an O vacancy near the interface of amorphous Al2O3 on amorphous In3GaZn2O8, 2.2 Å into the amorphous Al2O3 from interface 1
functional: HISS
remark: one site in one model; shallow levels aren't counted; a nearby site is lower; a lower state of another sort isn't counted; a lower structure may be missing
most stable charge state over the full EF range of the a-In3GaZn2O8 bandgap: 2 e

interstitial H near the a-HfO2/a-In3GaZn2O8 interface, 6.2 Å inside a-HfO2 from interface 2, coordinated by 1 O (q = +1) or 3 Hf (q = -1)
functional: HISS
remark: one site in one model; shallow levels aren't counted
most stable charge state over the full EF range of the a-In3GaZn2O8 bandgap: 1 e